First-principles data

We ran HSE06 on r²SCAN geometries on an O atom (bonded to 2 In and 1 Ga; 3.36 Å from the defect) at an O vacancy (charge 0; the missing O was bonded to 2 Ga and 1 Zn; nearest metals Ga at 1.4 Å, Zn at 1.4 Å, Ga at 2.1 Å, Zn at 3.5 Å and Zn at 3.6 Å) in non-crystalline InGaZnO4 formed by cooling at 3 kelvin per picosecond (remark: such values missed their lab check; a learned potential made the glass) and found that its quadrupole coupling C_Q of ¹⁷O is 3.84 MHz.